DFT results

[r2SCAN+rVV10] amorphous LaAlO3, reaction La-O + HCl → La-Cl + H-O of one molecule with one La-O bond, at one 2.7 Å bond picked as typical, with the attacked La bonded to 7 O, and the leaving O to 2 Al and 2 La at angles of 77°, 92° and 134° to the bond, before the molecule comes (remark: a learned potential made the glass): Bader charge on La at the site of attack = 2.05 e, Bader charge on the leaving O atom = -1.63 e